Computed values

RPBE on r2SCAN+rVV10 geometries predicts that an Ta-terminated TaN(111) / Hf<sub>0.5</sub>Zr<sub>0.5</sub>O<sub>2</sub> (001) (monoclinic, space group P21/c) / Ta-terminated TaN(111) capacitor with shorted electrodes (8 cation planes thick, ordered alloy, clamped to the polar phase's lattice, twofold axis a along the polar phase's long axis, rock-salt TaN strained to fit the film, abrupt single-domain model) (remark: not checked against measurements; an electrode reconstructed in the reference capacitor) has an excess energy over the otherwise identical capacitor with a polar film of -39 meV per formula unit and a contribution of both interfaces and the field to the energy difference from the polar capacitor of 0.34 J/m^2.